Na2YScSe4 (P2/m), neutral Y vacancy, 32-atom cell, from the pure elements; SCAN+rVV10 (remark: doubtful: it includes the strain energy of another functional's geometry); formation energy 8.96 eV
Ta₂S₃(110) surface (P2₁/m), 5.7 Å thick film; DFT (PBEsol); work function 4.55 eV
ZnSbI (Cmcm); HSE06+D3; theoretical smallest direct gap 1.194 eV
Mg2Si (P4/nmm), (100) surface, 4.1 Å film; BLYP (remark: doubtful: it includes the strain energy of another functional's geometry); surface energy 0.48 J/m²
TlCrF₆ (R-3), neutral Cr-on-Tl antisite, 32-atom supercell, elemental reference states; DFT (PBEsol); formation energy -2.73 eV
Ca₂Bi₂O₇ (Imma); DFT (r2SCAN); electron effective mass 0.28 electron masses
CoPt₂Ni₂ (R3m); EAM (force field); shear modulus (Hill average) 61.14 GPa; Young's modulus (Hill average) 165.5 GPa; elastic constant C11 279.4 GPa; elastic constant C12 150.3 GPa; elastic constant C13 133.9 GPa; elastic constant C33 298.7 GPa
Pd₃Au₄Cu(010) surface (C2/m), 4.0 Å thick film; DFT (PBEsol); surface energy 1.58 J/m²
chalcopyrite ZnSiP₂, substitutional Sn on the Si site, dopant: Sn, 25%; GW (G0W0 from r²SCAN); theoretical widest gap near the Fermi level 1.942 eV; theoretical gap between filled and empty levels 1.942 eV; vs expt.: undoped ZnSiP2 (chalcopyrite, I-42d): band gap = 2.07 eV (pseudodirect)
Ag₈Zn₂Ga (C2/m); hybrid DFT (HSE06); density of states within about 0.4 eV of the Fermi level 0.233 states/eV per atom
CuBiSeTe (R-3m), sheet, 2 layers; HSE06+D3; mean distance to the nearest neighbour 2.720 Å; height between the outermost atoms 24.67 Å; mean spacing of the layers 13.87 Å
Mo₆CoRh (Pm-3); DFT (r2SCAN); magnetic moment 0.34 μB per atom
TiCoNiCu (P4mm); PET-OMat-S (machine-learned potential); formation energy -0.24 eV per atom
Pd₁₃Sn₂(001) surface (P-1), 15.4 Å thick film; PET-OMat-S (machine-learned potential); surface energy 1.46 J/m²
Mg₃Ag₃Zn₂(100) surface (Immm), 6.7 Å thick film; DFT (PBEsol); density of states within about 0.2 eV of the Fermi level 0.334 states/eV per atom
Sr2Au2PAs (P-6m2), (11-20) surface, 4.4 Å film; hybrid DFT (HSE06); theoretical band gap 1.32 eV
ZrIrAs (Imm2), neutral Zr vacancy (16-fold site), 24-atom cell; DFT (r2SCAN); mean outward shift of the defect site's first shell of neighbours -0.026 Å; largest shift of a host atom 0.111 Å
ZrFeGa₅ (P4/mmm), neutral vacant Fe site, supercell size: 28 atoms; DFT (r2SCAN); mean outward shift of the defect site's first shell of neighbours -0.034 Å; largest shift of a host atom 0.040 Å
Co₅InRhNi (Pm); DFT (PBEsol); formation energy 0.13 eV per atom
Bi₂O₂Se (I4/mmm), substitutional Si on the Se site, 1 of 5 replaced; vdW-DF2 (remark: doubtful: differences from other cells or methods may come from unequal k-meshes, smearings or other settings); largest spin moment on one atom 0.349 μB
WMoC₂ (Imm2); EV93; density of states within about 0.2 eV of the Fermi level 0.179 states/eV per atom
MgPtPdAl (F-43m); MACE-MPA-0 (machine-learned potential); lowest optical phonon at the zone centre (negative if imaginary) 109.5 cm⁻¹
Mg₃PtGa₃Ge₂(10-10) surface (P-62m), 11.7 Å thick film; BEEF-vdW; density of states within about 0.2 eV of the Fermi level 0.286 states/eV per atom
BaPd₂Au(10-10) surface (R-3m), 8.0 Å thick film; DFT (LDA); surface energy 1.44 J/m²
BiSBr (P2₁/m), two-dimensional (2D) nanosheet, number of layers: 1; r²SCAN+D3(BJ); hole mass (harmonic mean over directions) 1.016 m_e
Nb₅Ga₄ (P6₃/mcm), substitutional In on the Ga site (9-fold site), 1 of 16 replaced; hybrid DFT (HSE06); density of states within about 0.4 eV of the Fermi level 0.346 states/eV per atom
MgRuSi₄ (Fmmm), neutral Si self-interstitial, 24-atom supercell, elemental reference states; DFT (LDA) (remark: doubtful: it includes the strain energy of another functional's geometry); formation energy 2.04 eV
KAuC₂ (C2/m); GAM; volume 24.6 Å³ per atom
Co₃Ga₂Al₂(0001) surface (R-3m), 12.8 Å thick film; DFT (PBEsol); work function 4.84 eV
Mg₆IrPd₂(0001) surface (P-3m1), 8.5 Å thick film; hybrid DFT (HSE06) (remark: doubtful: it includes the strain energy of another functional's geometry); surface energy 0.98 J/m²
MgAg₃ZnGa(100) surface (P2₁/m), 14.8 Å thick film; r²SCAN-L; work function 4.07 eV
TiFe₂Co₅ (I4/mmm); PET-OMat-S (machine-learned potential); bulk modulus 164 GPa